compound; symmetry; functional; G_Hill [GPa]; Young's modulus (Voigt–Reuss–Hill average) [GPa]
Ti2CuAl; Pmmm; PET-OMAD-S (machine-learned potential); 39.55; 106.3